First-principles data

- N impurity at the Σ9 (221)[1-10] symmetric tilt grain boundary in body-centered cubic Mo, one impurity atom per 0.89 nm²: DFT (r2SCAN) (remark: not checked against measurements) ΔE_seg,FS from interstitial bulk Mo, minimum-energy site on either fracture surface, negative if bound -2.40 eV
- C at the Mo(110)/bcc Ta(110) coincidence interface, area per solute 0.63 nm², surface cell ratio 9:8, relative rotation 19.5°, residual Ta strain 1.1% / 1.1%: DFT (r2SCAN) (remark: not checked against measurements; an idealized interface, with no sites tried inside the Ta; an atom of the conductor has entered the other material) free-surface segregation energy (interstitial, bulk Mo reference, solute on the Mo fracture face, negative = binding) -1.77 eV
- B at the coincidence interface of Mo(110) with Ti-terminated TiN(111), one solute atom per 0.98 nm², matched at 14:13 surface cells, rotated by 0.8°, TiN strained by 0.2% and -2.7%: DFT (r2SCAN) (remark: not checked against measurements; an idealized interface, with no sites tried inside the TiN) surface segregation energy of an interstitial solute from bulk Mo onto the TiN fracture surface (< 0 when bound) -1.08 eV